{"formula": "Cl-passivated Si(110)", "case": "reaction H(g) + Cl* → HCl(g) (abstraction by a radical) at a surface Si atom, periodic surface cell, 1.25 nm²", "xc": "HSE06-D3(BJ)//r2SCAN+rVV10 with a CCSD(T) cluster correction", "remark": "r2SCAN+rVV10 missed its lab check on barriers; includes the strain of a crowded layer", "surface reaction barrier from the adsorbed reactant, E_act [eV]": 0.43, "saddle-point energy relative to the separated reactants [eV]": 0.44, "backward barrier from the adsorbed products [eV]": 1.54, "overall barrier height, largest energy difference between any state and a later, higher one, counting desorption [eV]": 0.44}
{"formula": "bare Mo(110)", "case": "reaction MoCl5 → MoCl4* + Cl* at a full inhibitor layer of phenol (bound by phenol → C6H5O* + ½ H2; 2.6 per nm²), 1.54 nm² cell", "xc": "optB88-vdW//r2SCAN+rVV10", "remark": "not checked against measurements; the adsorbed precursor is ionized, so this holds only at about one per cell", "ETS − EIS, with the adsorbed state as initial state (IS) [eV]": 0.73}